Calculated properties

compound; symmetry; theory; result
BaInNi2Sn; #129; r2SCAN; "size of the In NMR quadrupolar coupling C_Q 29.2 MHz; highest-frequency In NQR line 4.87 MHz; tin electric field gradient (V_zz) 0.88 ×10²¹ V/m²; electric field gradient asymmetry η at the tin nucleus 0.00"
Al3Ca3PtSn2; #189; r2SCAN; "size of the Al NMR quadrupolar coupling C_Q 6.77 MHz; highest-frequency Al NQR line 1.99 MHz; tin electric field gradient (V_zz) -24.2 ×10²¹ V/m²; electric field gradient asymmetry η at the tin nucleus 0.00"
B4Co4Tb; #137; r2SCAN; "size of the B NMR quadrupolar coupling C_Q 0.565 MHz; highest-frequency B NQR line 0.287 MHz"
B6Ir12Sr; #166; r2SCAN; "size of the B NMR quadrupolar coupling C_Q 0.543 MHz; highest-frequency B NQR line 0.302 MHz"